First-principles data

GGA-PBEsol gives PdCo4Fe5 (P4/mmm) an electronic DOS in a window of about ±0.2 eV centered on the Fermi energy of 0.753 states/eV per atom, a spin polarization around the Fermi energy of -64.09 % and a largest single-site spin moment (m_max) of 2.842 μ_B. GGA-PBE gives ZnHg2S3 (P3m1) (in the Cd2ZnS3 lattice) (remark: doubtful: the k-mesh, or the interpolation on it, may be too coarse) an elastic stiffness coefficient c44 of 16.38 GPa, a VRH Poisson's ratio of 0.366, a polycrystalline longitudinal sound velocity of 3.597 km/s, a polycrystalline shear wave velocity of 1.653 km/s and a Debye temperature ΘD from the average sound velocity of 192.1 K.